Within r²SCAN with a full core hole, an O atom (neighbours Ga at 1.84 Å (which has 4 O), In at 2.09 Å (5 O), Ga at 2.19 Å (5 O)) in a-In-Ga-O (cation ratio In:Ga = 1:1) (defect-free, melt-quenched sample 8, broadened by 1 eV, energy scale aligned to the experimental peak of ZnO) (remark: not checked against measurements; a learned potential made the glass) is found to have an O K-edge absorption cross section at the 1st of 5 peaks of 1.04 Mb, a σ_peak (O K-edge, 2nd of 5 peaks) of 0.67 Mb, an O K-edge XANES peak cross-section (peak 3 of 5) of 0.65 Mb, an O K-edge XAS peak cross-section (peak 4 of 5) of 0.71 Mb and an O K-edge XAS peak cross-section (peak 5 of 5) of 0.54 Mb.
Within r²SCAN with a full core hole, an O atom (neighbours Ga at 1.82 Å (which has 4 O), Ga at 1.93 Å (4 O), In at 2.08 Å (5 O); 2.7 Å from the defect) at an O vacancy (charge +2; the missing O was bonded to 2 In and 1 Ga; nearest metals In at 2.0 Å, In at 2.4 Å, Ga at 2.6 Å, Ga at 3.0 Å and Ga at 3.4 Å) in amorphous 3:2:1 indium-gallium-zinc oxide (broadening = 1 eV, energy calibrated to expt. ZnO peak) (remark: not checked against measurements; a learned potential made the glass) is found to have an O K-edge absorption cross section at the 1st of 3 peaks of 1.28 Mb, a σ_peak (O K-edge, 2nd of 3 peaks) of 1.01 Mb and an O K-edge XANES peak cross-section (peak 3 of 3) of 0.36 Mb.
An O atom (of a hydroxyl; neighbours Zn at 1.97 Å (which has 4 O), In at 2.12 Å (4 O), In at 2.49 Å (6 O); H at 0.975 Å; 0.97 Å from the defect) at interstitial H (charge +1; as a hydroxyl; nearest metals Zn at 2.4 Å, In at 2.6 Å, In at 2.9 Å, In at 3.1 Å and Ga at 3.2 Å) in amorphous InGaZnO4 of low density (5.24 g/cm³) (1 eV broadening, energy scale calibrated to ZnO's measured peak) was studied in r²SCAN with a full core hole (remark: not checked against measurements; a learned potential made the glass), where its O K-edge absorption cross section at the 1st of 2 peaks equals 1.36 Mb and its σ_peak (O K-edge, 2nd of 2 peaks) equals 0.59 Mb.
Within r²SCAN with a full core hole, an O atom (neighbours Ga at 1.88 Å (which has 5 O), Ga at 1.89 Å (4 O), Zn at 2.10 Å (4 O), Zn at 2.12 Å (6 O)) in amorphous In-Ga-Zn oxide (In:Ga:Zn = 2:3:1) (defect-free, quenched sample 1, 1 eV broadening, energy scale calibrated to ZnO's measured peak) (remark: not checked against measurements; a learned potential made the glass) is found to have an O K-edge absorption cross section at the 1st of 4 peaks of 0.92 Mb, a σ_peak (O K-edge, 2nd of 4 peaks) of 0.79 Mb, an O K-edge XANES peak cross-section (peak 3 of 4) of 0.97 Mb and an O K-edge XAS peak cross-section (peak 4 of 4) of 0.41 Mb.
An O atom (of a hydroxyl; neighbours Ga at 1.85 Å (which has 4 O), Zn at 1.97 Å (4 O); H at 0.971 Å; 0.97 Å from the defect) at interstitial H (charge +1; as a hydroxyl; nearest metals Ga at 2.4 Å, Zn at 2.6 Å, Ga at 2.7 Å, Zn at 2.9 Å and Ga at 3.1 Å) in a-Ga-Zn-O (cation ratio Ga:Zn = 1:1) (broadening = 1 eV, energy calibrated to expt. ZnO peak) was studied in r²SCAN with a full core hole (remark: not checked against measurements; a learned potential made the glass), where its oxygen K-shell absorption cross-section σ at the spectrum's only peak equals 1.54 Mb.
An O atom (neighbours Ga at 1.89 Å (which has 4 O), Ga at 1.91 Å (4 O), Ga at 1.91 Å (4 O)) in a-Ga-Zn-O (cation ratio Ga:Zn = 5:1) (defect-free, melt-quenched sample 4, broadened by 1 eV, energy scale aligned to the experimental peak of ZnO) was studied in r²SCAN with half a core hole (remark: not checked against measurements; a learned potential made the glass), where its O K-edge absorption cross section at the 1st of 3 peaks equals 1.28 Mb, its σ_peak (O K-edge, 2nd of 3 peaks) equals 1.38 Mb and its O K-edge XANES peak cross-section (peak 3 of 3) equals 0.43 Mb.
An O atom (neighbours Ga at 1.85 Å (which has 4 O), Ga at 1.92 Å (5 O), In at 2.06 Å (4 O)) in amorphous 1:2:1 indium-gallium-zinc oxide (defect-free, melt-quenched sample 6, broadened by 1 eV, energy scale aligned to the experimental peak of ZnO) was studied in LAK with a full core hole on r²SCAN geometries (remark: not checked against measurements; a learned potential made the glass), where its O K-edge absorption cross section at the 1st of 3 peaks equals 1.25 Mb, its σ_peak (O K-edge, 2nd of 3 peaks) equals 0.94 Mb and its O K-edge XANES peak cross-section (peak 3 of 3) equals 0.52 Mb.
An O atom (neighbours In at 2.05 Å (which has 5 O), In at 2.13 Å (6 O), In at 2.17 Å (6 O)) in a-In-Ga-O (cation ratio In:Ga = 2:1) (defect-free, melt-quenched sample 6, broadened by 1 eV, energy scale aligned to the experimental peak of ZnO) was studied in r²SCAN with a full core hole (remark: not checked against measurements; a learned potential made the glass), where its O K-edge absorption cross section at the 1st of 2 peaks equals 1.03 Mb and its σ_peak (O K-edge, 2nd of 2 peaks) equals 0.87 Mb.
An O atom (neighbours In at 2.05 Å (which has 5 O), In at 2.06 Å (5 O), In at 2.13 Å (6 O)) in a-In-Zn-O (cation ratio In:Zn = 5:1) (defect-free, melt-quenched sample 3, broadened by 1 eV, energy scale aligned to the experimental peak of ZnO) was studied in r²SCAN with a full core hole (remark: not checked against measurements; a learned potential made the glass), where its O K-edge absorption cross section at the 1st of 3 peaks equals 0.93 Mb, its σ_peak (O K-edge, 2nd of 3 peaks) equals 0.70 Mb and its O K-edge XANES peak cross-section (peak 3 of 3) equals 0.58 Mb.
An O atom (neighbours Zn at 1.97 Å (which has 4 O), Zn at 2.08 Å (4 O), In at 2.12 Å (5 O), In at 2.23 Å (6 O)) in a-In-Zn-O (cation ratio In:Zn = 2:1) (defect-free, melt-quenched sample 6, broadened by 1 eV, energy scale aligned to the experimental peak of ZnO) was studied in LAK with a full core hole on r²SCAN geometries (remark: not checked against measurements; a learned potential made the glass), where its O K-edge absorption cross section at the 1st of 3 peaks equals 1.03 Mb, its σ_peak (O K-edge, 2nd of 3 peaks) equals 0.78 Mb and its O K-edge XANES peak cross-section (peak 3 of 3) equals 0.50 Mb.